Simulation summary

Task: estimate the r²SCAN result for an O atom (bonded to 1 Ga and 3 Zn; 2.41 Å from the defect) at an O vacancy with one H 2.3 Å away (charge -1; as H on metal; the missing O was bonded to 2 Ga and 1 Zn; the metals nearest to the vacant site are Zn at 1.2 Å, Ga at 1.7 Å, Ga at 2.5 Å, Ga at 3.0 Å and Ga at 3.1 Å) in a-GaZnO (Ga:Zn = 2:1) (remark: such values missed their lab check; a learned potential made the glass; metals trap two of the electrons).
Answer: NQCC C_Q for ¹⁷O -3.84 MHz and quadrupolar asymmetry parameter η_Q 0.87

Task: estimate the rev-vdW-DF2 result for an ordered monolayer of the carboxylic acid C7HF5O2 (R-COOH → RCOO* + ½ H2, R = pentafluorophenyl) on bare Rh(111) (remark: not checked against measurements; a small difference, which magnifies errors).
Answer: grafting energy per additional molecule between grafting densities of 2.68 and 3.22 nm⁻² (negative = favourable) -1.8 eV and grafting energy per additional molecule between grafting densities of 3.22 and 4.02 nm⁻² (negative = favourable) -1.9 eV